Calculated properties

crystal, space group, system, theory, remark, result
Zr5Pt3, "P63/mcm, No. 193", "Hf_Zr center (8-fold site), 1/20 substitution", HISS, -, density of electronic states g(E) within roughly 0.4 eV on either side of the Fermi level 0.553 states/eV per atom
MgPt6Sn, "P4/mmm, No. 123", "neutral V_Sn center, 32 atoms/cell", MS0, -, density of electronic states g(E) within roughly 0.4 eV on either side of the Fermi level 0.672 states/eV per atom
Pu2Ni2In, "P4/mbm, No. 127", -, DFT (PBEsol), not the ground state, density of electronic states g(E) within roughly 0.4 eV on either side of the Fermi level 2.732 states/eV per atom; spin polarisation in the vicinity of the Fermi level 77.95 %; max. atomic spin moment ms 4.642 μ_B
BaSrPt2Ga2, "P-3m1, No. 164", "La_Ba center, 1/4 substitution", r2SCAN+SOC, -, density of electronic states g(E) within roughly 0.4 eV on either side of the Fermi level 0.639 states/eV per atom
Hf2Zr3NbN6, P4mm, -, vdW-DF3-opt2, -, density of electronic states g(E) within roughly 0.4 eV on either side of the Fermi level 0.345 states/eV per atom
Pt9Sn2Bi, "P4/mmm, No. 123", "neutral V_Sn center, 24 atoms/cell", r2SCAN meta-GGA, -, density of electronic states g(E) within roughly 0.4 eV on either side of the Fermi level 0.522 states/eV per atom
Ti3CuZn2, "P4/mmm, No. 123", "neutral V_Ti center (next to 4 Cu, 4 Ti and 4 Zn), 24 atoms/cell", HSE06 hybrid DFT, -, density of electronic states g(E) within roughly 0.4 eV on either side of the Fermi level 0.798 states/eV per atom
CaMgLaAg, "P4mm, No. 99", "Cd_Mg center, 1/8 substitution", WC, -, density of electronic states g(E) within roughly 0.4 eV on either side of the Fermi level 0.863 states/eV per atom